Simulation summary

* CdBrCl (P3m1): r²SCAN+rVV10 density 4.73 g/cm³, energy above competing phases 7 meV/atom, cohesive energy 2.61 eV/atom
* BaMo4P4 (Cmmm), (100) slab: GGA-PBE surface energy 0.58 J/m²